First-principles data

PBE run on Fe2CoNi (Cmcm) finished: heat of formation = -0.01 eV per atom
PBE run on rhombohedral LaGaO3 (R-3c), (11-20) surface, 8.4 Å film finished: mean nearest-neighbour distance = 2.039 Å, film thickness (nucleus to nucleus) = 7.559 Å, smallest interatomic separation = 1.903 Å
r2SCAN run on Cu₃Se₂ (P4̄2₁m, No. 113) finished: density of states N(E) averaged over approximately EF ± 0.2 eV = 0.858 states/eV per atom
MACE-MPA-0 (machine-learned potential) run on TiMoN2 (P-6m2), (11-20) surface, 5.2 Å film finished: surface formation energy = 1.17 J/m2